DFT results

| Formula | Case | Method | Remark | Result |
|---|---|---|---|---|
| the reaction MoCp(CO)2* → Mo(CO)2* + (Cp)* on Mo(110) precovered with 11.4 O per nm² | 1.75 nm² cell | harmonic transition-state theory on optB88-vdW//rev-vdW-DF2 | the same calculation in rev-vdW-DF2 missed its lab check on clean surfaces' barriers; the layer has a lower arrangement that the search missed; the barrier may be far too high, as the path may not begin at the reactant's lowest pose | log10 of the forward rate constant in s⁻¹ (200 °C) -23.9; log10 of the forward rate constant in s⁻¹ (300 °C) -17.0; log10 of the forward rate constant in s⁻¹ (400 °C) -12.2 |
| reaction of adsorbed IrH with adsorbed H to give adsorbed Ir and adsorbed H$_{2}$ on the (111) surface of iridium | - | harmonic transition-state theory on r²SCAN+rVV10//rev-vdW-DF2 | the same calculation in rev-vdW-DF2 missed its lab check on barriers; probably too high; no saddle, and the path may rise further | log10 of the forward rate constant in s⁻¹ (200 °C, per site at unit coverages) 2.4; log10 of the forward rate constant in s⁻¹ (300 °C, per site at unit coverages) 4.8; log10 of the forward rate constant in s⁻¹ (400 °C, per site at unit coverages) 6.4; log10 of the backward rate constant in s⁻¹ (300 °C, per site at unit coverages) 12.5 |
| CH$_{3}$C(O)$_{2}$CHC(CH$_{2}$)O(ads) → CH$_{3}$C(O)$_{2}$CC(CH$_{2}$)O(ads) + H(ads) on the Rh(211) surface | - | harmonic transition-state theory on rev-vdW-DF2 | this method missed its lab check on barriers | log10 of the forward rate constant in s⁻¹ (200 °C) 6.6; log10 of the forward rate constant in s⁻¹ (300 °C) 7.8; log10 of the forward rate constant in s⁻¹ (400 °C) 8.7; log10 of the backward rate constant in s⁻¹ (300 °C, per site at unit coverages) 6.3 |
| step Ni(CH$_{3}$N(CH$_{2}$)CH$_{2}$CH$_{2}$N(CH$_{3}$)CH$_{3}$)Cl$_{2}$* → NiCl$_{2}$* + CH$_{3}$N(CH$_{2}$)CH$_{2}$CH$_{2}$N(CH$_{3}$)CH$_{3}$* on the Ni/Si-terminated NiSi(111) surface | - | harmonic transition-state theory on r²SCAN+rVV10//rev-vdW-DF2 | the same calculation in rev-vdW-DF2 missed its lab check on barriers; the barrier may be far too high, as the path may not begin at the reactant's lowest pose; no saddle, as the path falls straight to the products | log10 of the forward rate constant in s⁻¹ (200 °C) 7.9; log10 of the forward rate constant in s⁻¹ (300 °C) 8.7; log10 of the forward rate constant in s⁻¹ (400 °C) 9.2; log10 of the backward rate constant in s⁻¹ (300 °C, per site at unit coverages) 6.3 |
| reaction Ru(tmm)(CO)3* → Ru(tmm)(CO)2* + CO* on Ru(10-11) | tmm: trimethylenemethane | harmonic transition-state theory on r²SCAN+rVV10//rev-vdW-DF2 | the same calculation in rev-vdW-DF2 missed its lab check on barriers; the saddle is mainly another motion than the bond's breaking | log10 of the forward rate constant in s⁻¹ (200 °C) 10.6; log10 of the forward rate constant in s⁻¹ (300 °C) 11.0; log10 of the forward rate constant in s⁻¹ (400 °C) 11.3; log10 of the backward rate constant in s⁻¹ (300 °C, per site at unit coverages) 2.6; log10 of the reaction probability per collision from the gas (300 °C) 0.0 |
| the reaction SiHOCH3* → CH3O* + SiH* on Si-terminated NbSi2(10-12) | - | harmonic transition-state theory on optB88-vdW//rev-vdW-DF2 | the same calculation in rev-vdW-DF2 missed its lab check on barriers; the surface itself rearranges | log10 of the forward rate constant in s⁻¹ (200 °C) 9.5; log10 of the forward rate constant in s⁻¹ (300 °C) 10.1; log10 of the forward rate constant in s⁻¹ (400 °C) 10.4 |
| the reaction Al(CH3CH(CH2)CH3)2* + IrCl(CO)3* → Al(CH3CH(CH2)CH3)2Cl* + Ir(CO)3* on Al/Ir-terminated IrAl(110) | - | harmonic transition-state theory on optB88-vdW//rev-vdW-DF2 | the same calculation in rev-vdW-DF2 missed its lab check on barriers; only an estimate, as no saddle converged | log10 of the forward rate constant in s⁻¹ (200 °C, per site at unit coverages) 13.0; log10 of the forward rate constant in s⁻¹ (300 °C, per site at unit coverages) 13.1; log10 of the forward rate constant in s⁻¹ (400 °C, per site at unit coverages) 13.1 |
| elementary step *SiH$_{3}$N(C(CH$_{3}$)(NCH(CH$_{3}$)$_{2}$))(CH(CH$_{3}$)$_{2}$) → *iPr-amd + *SiH$_{3}$ on δ-Ni$_{2}$Si(100) (Ni-terminated, axes b < a < c) | iPr-amd: N,N'-diisopropylacetamidinate | harmonic transition-state theory on r²SCAN+rVV10//rev-vdW-DF2 | the same calculation in rev-vdW-DF2 missed its lab check on barriers; it probably has a faster way to split | log10 of the forward rate constant in s⁻¹ (200 °C) 2.5; log10 of the forward rate constant in s⁻¹ (300 °C) 4.3; log10 of the forward rate constant in s⁻¹ (400 °C) 5.5; log10 of the backward rate constant in s⁻¹ (300 °C, per site at unit coverages) -1.9; log10 of the reaction probability per collision from the gas (300 °C) 0.0 |